AlF$_{3}$ in amorphous form, reaction Al* + 3 F* + 2 NH3(g) → Al vacancy + AlF3(NH3)2(g) at a top Al atom (originally bonded to 5 F), periodic surface cell, 1.39 nm² in area
functional: HSE06-D3(BJ)//r²SCAN+rVV10
remark: not checked against measurements; one site of one small amorphous model
overall reaction energy per atom removed: 1.21 eV

β-ZrF4(100), reaction Zr* + 4 F* + 3 Hdmae(g) → Zr vacancy + ZrF(dmae)3(g) + 3 HF(g) (dmae = 2-dimethylaminoethoxide) at a top Zr atom (originally bonded to 6 F), 1.54 nm² cell
functional: r²SCAN+rVV10
remark: this method missed its lab check on which materials etch
overall reaction energy per atom removed: 3.49 eV

periodic bulk crystal of SnF$_{4}$ [I4/mmm], etch reaction SnF4(s) + 3 Hacnac(g) → SnF(acnac)3(g) + 3 HF(g) (acnac = 4-iminopent-2-en-2-olate)
functional: HSE06-D3(BJ)//r²SCAN+rVV10
remark: only r2SCAN+rVV10 has a lab check's verdict
overall reaction energy per atom removed: 1.53 eV

periodic bulk crystal of GaF$_{3}$ [R-3c], etch reaction GaF3(s) + NMe3(g) → GaF3(NMe3)(g)
functional: ωB97M-V//r²SCAN+rVV10
remark: only r2SCAN+rVV10 has a lab check's verdict
overall reaction energy per atom removed: 0.79 eV

ZrF$_{4}$ in amorphous form, reaction Zr* + 4 F* + 3 SiBr4(g) → Zr vacancy + ZrFBr3(g) + 3 SiFBr3(g) at a top Zr atom (originally bonded to 6 F), periodic surface cell, 1.39 nm² in area
functional: RPBE//r²SCAN+rVV10
remark: r2SCAN+rVV10 missed its lab check on which materials etch; one site of one small amorphous model
overall reaction energy per atom removed: 0.67 eV

ZrO$_{2}$(-111) (monoclinic, fluorinated surface, 18.0 F/nm²), reaction Zr* + 4 F* + 2 CH3CN(g) → Zr vacancy + ZrF4(CH3CN)2(g) at a top Zr atom (originally bonded to 6 F; already out on the surface, 6.4 Å from its lattice site), after surface restructuring, in a cell of 1.33 nm²
functional: RPBE//r²SCAN+rVV10
remark: not checked against measurements; the surface has many rebuilt forms, and lower ones may exist; the surface is metastable, as it has a lower form
overall reaction energy per atom removed: 0.28 eV